AgPb4O4Cl in P4/n, (0 0 1)-oriented surface, terminated by a half-occupied layer of Cl, with 4 Pb beneath, from the bulk band edges | r2SCAN+rVV10 | CBM depth below vacuum: 3.22 eV